First-principles data

At the r2SCAN+rVV10 level, I-43d Sc4C3(100) on Ia-3 Ho2O3(100) shows a work of interfacial separation of 2.76 J/m², a shortest nearest-neighbor distance across the interface of 2.01 Å and an interface dipole of 1.97 eV.